According to AM05, L21 YCu<sub>2</sub>In has a mean density of states in a window of roughly ±0.2 eV centred on E<sub>F</sub> of 0.346 states/eV per atom and a Fermi velocity averaged over the Fermi surface of 6.562 10⁵ m/s.
According to rVV10, rock salt LaO (Fm-3m) (-3% (001) biaxial strain) has a mean density of states in a window of roughly ±0.2 eV centred on E<sub>F</sub> of 0.517 states/eV per atom, a Fermi velocity averaged over the Fermi surface of 6.793 10⁵ m/s, a strain energy of 31.29 meV/atom and an average in-plane stress (tensile positive) of -10.14 GPa.
According to DFT-LDA, NiAs-type ScTe (P6<sub>3</sub>/mmc) (+1% [1-100] uniaxial strain) has a mean density of states in a window of roughly ±0.2 eV centred on E<sub>F</sub> of 0.789 states/eV per atom, a strain energy of 0.557 meV/atom and a uniaxial stress σ (positive in tension) of 0.672 GPa.
According to AM05, WRh<sub>2</sub>Cu (Pmmm) has a mean density of states in a window of roughly ±0.2 eV centred on E<sub>F</sub> of 0.523 states/eV per atom and a Fermi velocity averaged over the Fermi surface of 5.895 10⁵ m/s.